First-principles data

monoclinic hafnium oxide (space group P21/c), Y_Hf–H_i complex, charge +1, spin 1/2, about C1 symmetry, nucleus: Hf with 7 O at 2.06 to 2.19 Å, 2.17 Å from the atom with the most spin / DD-PBE0 on HSE06 geometries (remark: the isotropic part lacks core polarization) / isotropic hyperfine coupling constant of ¹⁷⁷Hf: -16.4 MHz / ¹⁷⁷Hf dipolar HFC A_dip (A∥ = A_iso + 2A_dip): -0.63 MHz